HSE06 on r²SCAN geometries run on low-density a-InGaZnO4 (ρ = 5.53 g/cm³), O atom (bonded to 1 Ga and 2 Zn; 2.67 Å from the defect) at an O vacancy holding one H (charge -1; as H on metal; the missing O was bonded to 2 In and 1 Zn; nearest metals Zn at 1.7 Å, In at 1.7 Å, In at 2.3 Å, Zn at 3.2 Å and In at 3.3 Å) (remark: such values missed their lab check; a learned potential made the glass; metals trap two of the electrons, and in HSE06 such forms are almost never as stable as charge +1) finished: ¹⁷O quadrupolar coupling constant C_Q = 5.14 MHz